the (11-20) AuAgCuIn surface (space group P3m1, no. 156) (d_slab = 6.0 Å) was studied in r2SCAN (remark: doubtful), where its electronic DOS in a window of about ±0.2 eV centered on the Fermi energy equals 0.334 states/eV per atom.
the (11-20) Sr₃NBi surface (space group P6₃/mmc, no. 194) (d_slab = 14.5 Å) was studied in PBEsol, where its vacuum work function equals 2.4 eV.
Within PBEsol+DMFT, LiFePb₂O₆ (space group R3, no. 146) is found to have a largest local d moment surviving at long times in the paramagnet of 4.666 μ_B and a largest instantaneous d-shell magnetic moment of 4.698 μ_B.
the (001) Tl₂CdGeSe₄ surface (space group I-42m, no. 121) (d_slab = 10.0 Å) was studied in HSE06, where its IP equals 5.6 eV.
Within HISS, the (100) Au₄GaSnSb₂ surface (space group I4/mmm, no. 139) (d_slab = 11.2 Å) is found to have a vacuum work function of 4.6 eV.
Ta2VO6 (space group C2/m) was studied in SevenNet-l3i5 (machine-learned potential), where its bulk modulus K equals 116 GPa.
Within OFR2, ZrTiSi₄ (space group P-1, no. 2) is found to have an electronic DOS in a window of about ±0.4 eV centered on the Fermi energy of 0.292 states/eV per atom.
Within HSE06, a Na dopant on a Cd site (Na_Cd) in AgCdAlTe₃ (space group Cm, no. 8) (on 1 of 6 sublattice sites) is found to have a substitution energy of 0.2 eV.